{"compound": "half-Heusler LiCdAs", "space_group": "F-43m", "system": "temperature: 300, grain: 50", "method": "Boltzmann equation in PET-MAD, on a structure that the potential relaxed and DFT didn't", "average lattice thermal conductivity at 300 K for a grain size of 50 nm (BTE, machine-learning potential) [W m-1 K-1]": 2.19}